Simulation summary

S on O's site in monoclinic HfO2 (space group P21/c) (on the O site with 3 Hf neighbours at a mean 2.08 Å, net spin 1 μB at charge +3 and 0 μB at charge +2) was studied in r²SCAN (remark: it has rearranged away from the named sites; one charge is never the lowest (negative U); the host also self-traps holes; such energies were too low in their lab check), where its vertical photoionization energy (hole release from charge +3) equals 1.46 eV.

Within transition-state theory with Eckart tunneling on PBE0-D3(BJ)//ωB97X-D3(BJ), the gas-phase reaction SiCl(CH3)3 + Si(NH2)4 → Si(CH3)3(NH2) + SiCl(NH2)3 (second reactant: a molecular model of an amino group; surface modeled: silicon nitride) (remark: not checked against measurements) is found to have a log10 of the rate constant in cm³ molecule⁻¹ s⁻¹ (100 °C, high-pressure limit) of -25.5, a log10 of the rate constant in cm³ molecule⁻¹ s⁻¹ (200 °C, high-pressure limit) of -23.4, a log10 of the rate constant in cm³ molecule⁻¹ s⁻¹ (300 °C, high-pressure limit) of -22.0 and a log10 of the rate constant in cm³ molecule⁻¹ s⁻¹ (400 °C, high-pressure limit) of -21.1.

One impact of a neutral 8 eV He atom on clean (100)-oriented tungsten surface (incident along the normal, on a line that passes 1.27 Å from W at the top and 1.01 Å from W 1.5 Å below the top, slab at 0 K, at the moment of the greatest force on the projectile) was studied in r²SCAN (remark: not checked against measurements; one trajectory, not a mean), where its potential energy (relative to the slab at rest and the projectile far away) equals 4.41 eV.

Substitutional Co in diamond (C) (dopant-favourable growth limit, (Δμ_Co, Δμ_C) = (0, 0.12) eV with respect to the elements) was studied in r2SCAN with HSE06 band edges (remark: not converged with the cell's size; not checked against measurements), where its formation energy with Fermi level at valence band top (charge +1) equals 4.74 eV, its formation energy with Fermi level at valence band top (charge 0) equals 6.92 eV, its formation energy with Fermi level at valence band top (charge -1) equals 10.46 eV, its formation energy with Fermi level at valence band top (charge -2) equals 15.21 eV and its formation energy with Fermi level in mid gap equals 6.92 eV.

In at the Al position in wurtzite AlN (space group P63mc, no. 186) was studied in DD-RSH-CAM (remark: a charge may not be stable), where its highest stable charge equals 0.00 e and its lowest stable charge equals -2 e.

the abstraction reaction HfI4 + SiH3 → HfI3 + SiH3I in the gas phase was studied in transition-state theory with Eckart tunneling on r2SCAN-D4//ωB97X-D3(BJ) (remark: not checked against measurements; a lower saddle may exist; strong spin-orbit coupling is left out), where its log10 of the rate constant in cm³ molecule⁻¹ s⁻¹ (100 °C, high-pressure limit) equals -21.3, its log10 of the rate constant in cm³ molecule⁻¹ s⁻¹ (200 °C, high-pressure limit) equals -19.7, its log10 of the rate constant in cm³ molecule⁻¹ s⁻¹ (300 °C, high-pressure limit) equals -18.7 and its log10 of the rate constant in cm³ molecule⁻¹ s⁻¹ (400 °C, high-pressure limit) equals -17.9.

Within r2SCAN+rVV10, polar orthorhombic (Pca21) HfO2 with Nb on 3.12% of the cation sites and N on 1.56% of the anion sites (stress-free, one quasi-random Hf31NbO63N cell, uniform polarization reversal through the tetragonal structure) (remark: not checked against measurements) is found to have a switching barrier of 83.5 meV per formula unit, an energy of the reversed state relative to the start, with the dopants left in place of -0.9 meV per formula unit and a spontaneous polarization (half the charge switched along c) of 53.9 μC/cm².

A surface Al atom (bonded to 4 O, and to C of the adsorbate; 1.4 Å below the adsorbate-free surface's top heavy atom) beside reacted C2H2 (turned into C2H3O (with OH from the slab, on Al)) on a-Al2O3 (7.2 OH/nm²) (coverage = 0.90/nm2) was studied in PBEsol ΔSCF on r2SCAN+rVV10 geometries (remark: one small patch, and a learned potential made the glass; the surface is metastable, as it has a lower form; its calibration, in a metal, may not carry over; other products may be lower), where its core-level Al 2p3/2 binding energy (from the vacuum level of the adsorbate-free surface, calibrated to one measured line) equals 78.87 eV.

Si–O bond cleavage in SiF3-OPO(OH)2 (phosphosilicate glass model cluster) via acidic hydrolysis with aqueous H3O⁺ (3 extra explicit H2O, [etchant] = 1 M, associative pathway) was studied in r2SCAN-D4/SMD//B3LYP-D4 (remark: this method missed its lab check; probably too high, as the hydronium must stay beside the bond), where its Gibbs energy barrier at 25 °C (largest rise from the reactants or any minimum reached first, even off the path) equals 28.1 kJ/mol and its log10 of the Eyring rate per bond in s⁻¹ (25 °C, 1 mol/L of etchant) equals 7.9.

Within harmonic transition-state theory on RPBE//rev-vdW-DF2, CH2F2(ads) → CHF2(ads) + H(ads) on the Rh(111) surface is found to have a log10 of the backward rate constant in s⁻¹ (300 °C, per site at unit coverages) of 5.8 and a log10 of the reaction probability per collision from the gas (300 °C) of -11.0.

Within HSE06, substitutional SH at the Se site in a freestanding InSe monolayer (remark: a shallow level, mostly set by the cell's size; depends on the cell's size; one charge is never the lowest in HSE06 (negative U); such values missed their lab check) is found to have a transition level above valence band (+1/0) of 1.88 eV, a transition level below conduction band (+1/0) of 0.38 eV and a transition level relative to the vacuum level (+1/0) of -4.55 eV.

Within r²SCAN, an In atom (bonded to 6 O; to 5 O without the defect; 2.97 Å from the defect) at an O vacancy holding two H (charge +2; as one H on metal and a hydroxyl; the missing O was bonded to 1 In and 2 Ga; nearest metals In at 2.0 Å, Ga at 2.2 Å, Ga at 2.2 Å, Ga at 3.2 Å and In at 3.3 Å) in amorphous indium gallium oxide with an atomic In:Ga ratio of 1:1 (remark: such values missed their lab check, which had only other elements; a learned potential made the glass; the structure isn't a minimum in HSE06) is found to have a quadrupole coupling C_Q of ¹¹⁵In of -314 MHz and a field-gradient asymmetry η of 0.63.

An O atom (bonded to 2 In and 1 Zn; 3.36 Å from the defect) at interstitial H (charge -1; as a hydroxyl; nearest metals Ga at 2.5 Å, In at 2.7 Å, Zn at 3.0 Å, In at 3.4 Å and In at 3.5 Å) in amorphous InGaZnO4 (cooled at 270 K/ps) was studied in HSE06 on r2SCAN geometries (remark: such values missed their lab check; a learned potential made the glass; it may ionize in a larger cell; metals trap two of the electrons, and in HSE06 such forms are almost never as stable as charge +1), where its quadrupole coupling C_Q of ¹⁷O equals 5.90 MHz.

the gas-phase ion-pair formation e⁻ + Ta(NtBu)H → Ta(NtBu)⁺ + H⁻ + e⁻ was studied in B2GP-PLYP-D3(BJ)//ωB97X-D3(BJ) (remark: not checked against measurements; a ground state's spin is unsure; lacks the spin-orbit correction), where its thermochemical threshold energy at 0 K equals 8.71 eV.

The reaction Ru(tmm)(CO)3 → Ru(tmm)(CO)2* + CO* (Ru(tmm)(CO)3 = tricarbonyl(trimethylenemethane)ruthenium) at a full inhibitor layer of aniline (bound by aniline → C6H6N* + ½ H2; 2.6 per nm²), less one molecule per cell, on Mo (110), bare (supercell area 1.54 nm², p_gas = 10 Pa) was studied in transition-state theory on optB88-vdW//r2SCAN+rVV10 (remark: not checked against measurements; from a constrained structure, not a true saddle; with estimated vibrations), where its Arrhenius activation energy of the reaction from the adsorbed state (250 °C) equals 1.59 eV, its log10 of the rate constant of the reaction from the adsorbed state in s⁻¹ (250 °C) equals -2.2, its log10 of the reverse rate constant in s⁻¹ (250 °C) equals 9.2 and its log10 of the forward rate per site in s⁻¹, ignoring the reverse reaction (250 °C) equals -2.2.

a Si(CH3)2(N(C(CH3)(NCH3))(CH3)) surface species on the Cu (111) facet was studied in rev-vdW-DF2, where its shortest bond from adsorbate N to surface Cu equals 2.06 Å, its shortest bond from adsorbate Si to surface Cu equals 2.43 Å, its longest C-N bond length within the adsorbate equals 1.47 Å, its C-C bond length within the adsorbate equals 1.51 Å, its N-Si bond length within the adsorbate equals 1.84 Å and its longest Si-C bond length within the adsorbate equals 1.91 Å.

Within optB88-vdW//rev-vdW-DF2, the reaction Cu(hfac)2* → Cu(hfac)* + hfac* on Al-terminated θ-CuAl2(001) precovered with 1.1 hfac per nm² (1.83 nm² cell, hfac: hexafluoroacetylacetonate) (remark: the same calculation in rev-vdW-DF2 missed its lab check on clean surfaces' barriers; the surface itself rearranges; the layer rearranges into a higher form than its reference, and a lower one may exist; only an estimate, as no saddle converged) is found to have an activation barrier from the adsorbed reactant of 0.05 eV.

In at the C position in 4H-SiC (space group P63mc, no. 186) (4H polytype, C(h) site, q = -1, no phonon-carrier scattering, defect concentration 1×10²⁰ cm⁻³) was studied in HSE06 (partly with r2SCAN force constants) + T-matrix and Boltzmann transport (remark: the same calculation in r2SCAN missed its lab check on dopants that give free carriers; the defect's scattering is probably a little low; from a small supercell, whose images affect the defect strongly), where its mean phonon-defect scattering rate from the force-constant change alone (2 THz) equals 0.24 ns⁻¹, its mean phonon-defect scattering rate from the force-constant change alone (3 THz) equals 1.3 ns⁻¹, its mean phonon-defect scattering rate from the force-constant change alone (4 THz) equals 4.6 ns⁻¹, its mean phonon-defect scattering rate from the force-constant change alone (6 THz) equals 59 ns⁻¹, its mean phonon-defect scattering rate from the force-constant change alone (8 THz) equals 200 ns⁻¹ and its mean phonon-defect scattering rate from the force-constant change alone (12 THz) equals 130 ns⁻¹.

an N vacancy with added H near the interface of pseudomorphic Al0.25Ga0.75N on GaN(0001) (d = 1.6 Å into GaN, interface 1: Ga-polar GaN(0001)/Al0.25Ga0.75N) was studied in HSE06 (remark: one site in one model; the passivant doesn't stay bonded at the defect; not checked against measurements), where its binding energy (positive if bound) relative to a free H atom (charge +2 before and after) equals 3.33 eV, its binding energy (positive if bound) relative to a free H atom (Fermi level at the VBM of GaN) equals 2.83 eV and its binding energy (positive if bound) relative to a free H atom (Fermi level at mid-gap of GaN) equals 2.13 eV.

The reaction Ti* + Hacnac(g) → Ti(acnac)* + H* (on O) (acnac = 4-iminopent-2-en-2-olate) at a top Ti atom (originally bonded to 5 O) on clean rutile TiO2(110) surface (surface area of 1.15 nm² per cell) was studied in rev-vdW-DF2//r2SCAN+rVV10 (remark: not checked against measurements; a state may be metastable; sensitive to the slab's thickness), where its reaction energy of the ligand's uptake equals -1.52 eV.

the gas-phase reaction Bi(CF3)Cl2 → BiCl2 + CF3 was studied in CCSD(T)//PBE0-D3(BJ) (remark: not checked against measurements), where its bond dissociation enthalpy at 298 K equals 186.6 kJ/mol.

Within GGA-PBEsol, rutile-structured TiO2 ((101) film coherently strained to MoO2, space group P1) (remark: not checked against measurements) is found to have a theoretical band gap of 2.13 eV.

Within transition-state theory on r2SCAN+rVV10, the reaction Pb (adatom) + Si (top layer) → Pb (top layer) + Si (adatom) (an adatom's exchange into the top layer) on clean strained Si(001)-(2×1), ε∥ = −3.0% (A = 2.22 nm² per surface cell) (remark: not checked against measurements; a structure isn't fully relaxed) is found to have a log10 of the rate constant of crossing the barrier in s⁻¹ (400 °C) of 2.4, a log10 of the rate constant of crossing the barrier in s⁻¹ (600 °C) of 4.8, a log10 of the rate constant of crossing the barrier in s⁻¹ (800 °C) of 6.3 and a log10 of the rate constant of crossing the barrier in s⁻¹ (1000 °C) of 7.4.

Within r2SCAN+rVV10, a 3-atom titanium cluster supported on the bare (10-10) surface of wurtzite ZnO (lowest energy found, reactions with the surface allowed) (remark: it reacts with the surface, and a lower structure may well be missing) is found to have a shortest Ti-Ti distance within the cluster of 2.62 Å, a shortest distance to a surface O atom of 1.80 Å, a net Bader charge on the cluster of 6.10 e, a net Hirshfeld spin moment on the cluster of 0.8 μB and an adhesion energy against the free cluster frozen in this shape (positive if bound) of 17.75 eV.